DFT results

formula  system  functional  remark  result
a-Ga-Zn-O (cation ratio Ga:Zn = 2:1)  Ga atom (with a share of the trapped electrons; neighbours O at 1.88, 1.89 and 2.01 Å; nearest metal Zn at 2.39 Å; 3.34 Å from the defect) at interstitial H (charge -1; as a hydroxyl; nearest metals Ga at 2.5 Å, Zn at 2.6 Å, Ga at 2.7 Å, Zn at 2.7 Å and Zn at 2.9 Å)  LAK on r2SCAN geometries  such values missed their lab check; a learned potential made the glass; metals trap two of the electrons; includes a lasting rearrangement of the glass  C_Q (e²qQ/h) of ⁷¹Ga -31.8 MHz; EFG asymmetry parameter η 0.50
a-Ga-Zn-O (cation ratio Ga:Zn = 5:1)  Ga atom (bonded to 5 O; 3.08 Å from the defect) at interstitial H (charge -1; as H on metal; nearest metals Zn at 1.7 Å, Ga at 1.7 Å, Zn at 2.8 Å, Ga at 3.1 Å and Ga at 3.1 Å)  r²SCAN  such values missed their lab check; a learned potential made the glass; usually not the lowest form at this charge  C_Q (e²qQ/h) of ⁷¹Ga -17.7 MHz; EFG asymmetry parameter η 0.75
a-In-Ga-O (cation ratio In:Ga = 1:5)  Ga atom (bonded to 5 O; to 4 O without the defect; 3.94 Å from the defect) at interstitial H (charge +1; as a hydroxyl; nearest metals Ga at 2.4 Å, Ga at 2.6 Å, Ga at 2.9 Å, Ga at 2.9 Å and In at 3.1 Å)  r²SCAN  such values missed their lab check; a learned potential made the glass; includes a lasting rearrangement of the glass; the sign means little, as η is near 1  C_Q (e²qQ/h) of ⁷¹Ga 14.1 MHz; EFG asymmetry parameter η 0.91
a-Ga$_2$O$_3$  Ga atom (with a share of the trapped electrons; neighbours O at 1.95, 1.97 and 1.98 Å; nearest metal Ga at 2.47 Å; 2.58 Å from the defect) at interstitial H (charge -1; as a hydroxyl; nearest metals Ga at 2.4 Å, Ga at 2.4 Å, Ga at 2.6 Å, Ga at 2.6 Å and Ga at 2.6 Å)  HSE06 on r2SCAN geometries  such values missed their lab check; a learned potential made the glass; metals trap two of the electrons; includes a lasting rearrangement of the glass  C_Q (e²qQ/h) of ⁷¹Ga -24.8 MHz; EFG asymmetry parameter η 0.44
amorphous multicomponent oxide with In, Ga and Zn cations in a mole ratio of 1:4:1  Ga atom (bonded to 4 O at 1.83 to 1.87 Å) (the 2nd highest in coupling of 3 such), defect-free, quenched sample 6  r²SCAN  such values missed their lab check; a learned potential made the glass  C_Q (e²qQ/h) of ⁷¹Ga -14.9 MHz; EFG asymmetry parameter η 0.81
a-In-Ga-O (cation ratio In:Ga = 1:2)  Ga atom (bonded to 5 O at 1.87 to 2.03 Å), defect-free, quenched sample 7  HSE06 on r2SCAN geometries  such values missed their lab check; a learned potential made the glass  C_Q (e²qQ/h) of ⁷¹Ga 11.8 MHz